DFT results

Within LDA, Cs₃IO (Pm-3m, No. 221) (at the lattice parameters of Rb₃OI) (remark: without LO-TO splitting) is found to have a highest Γ-point phonon frequency of 145 cm-1.
BLaRh₂Ru (P4/mmm, No. 123) was studied in r²SCAN, where its density of states within about 0.2 eV of the Fermi energy equals 0.693 states/eV per atom, its orientationally averaged unscreened plasma frequency equals 4.559 eV, its unscreened plasma energy in the basal plane equals 4.311 eV, its Drude plasma energy ħω_p along the c axis equals 5.020 eV, its product of resistivity and electron mean free path, averaged over directions equals 11.11 10⁻¹⁶ Ω m² and its in-plane ρλ product equals 12.65 10⁻¹⁶ Ω m².